Calculated properties

crystal	symmetry	case	functional	remark	Mo 3d core-level shift relative to the perfect crystal [eV]	initial-state Mo 3d binding-energy shift with respect to the pristine crystal [eV]	final-state term of the Mo 3d CLS (referenced to the defect-free bulk) [eV]
2H-MoS<sub>2</sub>	No. 194	O–P defect pair (O<sub>S</sub>–P<sub>S</sub>), 2H polytype, at the measured lattice, charge -1, atom: Mo with 1 O at 2.06 Å, 4 S at 2.39 to 2.42 Å and 1 P at 2.44 Å, 2.1 Å from the defect	r2SCAN ΔSCF	such values missed their lab check, which had only other elements	-0.48	-0.48	0.00